{"compound": "Cl6PuRbSc", "space_group": "P-31c", "method": "r2SCAN+rVV10", "energy above hull [meV/atom]": 57, "cohesive energy [eV/atom]": 4.25, "density [g/cm³]": 3.40, "formation energy with spin-orbit coupling [eV/atom]": -2.375}
{"compound": "NiCoO3", "space_group": "P-1", "method": "r2SCAN+U", "quadrupole coupling size (Co) [MHz]": 153, "highest NQR line (Co) [MHz]": 32.8}
{"compound": "BCuIr", "space_group": "Fdd2", "method": "r²SCAN", "bulk modulus [GPa]": 202}
{"compound": "F5LiRu", "space_group": "C2/c", "method": "r²SCAN", "electron effective mass [electron masses]": 36.00}
{"compound": "Ca2Au6Al3", "space_group": "R-3c", "method": "r²SCAN", "interband ε2 (0.5 eV)": 94, "interband ε2 (0.75 eV)": 53, "interband ε2 (1 eV)": 41, "interband ε2 (1.25 eV)": 37, "interband ε2 (1.5 eV)": 25, "interband ε2 (2 eV)": 15}
{"compound": "NNb3", "space_group": "Pnma", "method": "r²SCAN", "volume [Å³ per atom]": 15.1}
{"compound": "C7H2BrCl2N", "space_group": "P21/c", "method": "r2SCAN+rVV10", "quadrupole coupling size (Br) [MHz]": 591, "highest NQR line (Br) [MHz]": 296}
{"compound": "Co4NbNi", "space_group": "F-43m", "method": "r²SCAN", "reflectance (450 nm) [%]": 54, "reflectance (550 nm) [%]": 62, "reflectance (633 nm) [%]": 56, "reflectance (650 nm) [%]": 55}
{"compound": "AlGa8Zn6", "space_group": "P-31m", "method": "r²SCAN", "width of hyperbolic range [eV]": 0.00, "mean interband ε2 from 800 to 2500 nm": 61}
{"compound": "PdS8V4", "space_group": "P63/mmc", "method": "r²SCAN", "Neel temperature [K]": 98, "mean field temperature [K]": 129, "Curie Weiss temperature [K]": 69, "magnon bandwidth [meV]": 111, "fastest magnon speed [km/s]": 27, "slowest magnon speed [km/s]": 19}
{"compound": "double perovskite Ba2NaO6Os", "method": "HSE06", "sizes of the largest moments within atomic spheres (Os) [μB]": 0.43}
{"compound": "KAuI2Br", "space_group": "I4/mmm", "method": "r2SCAN+rVV10", "theoretical least direct gap [eV]": 0.42, "theoretical band gap with spin-orbit coupling [eV]": 0.33}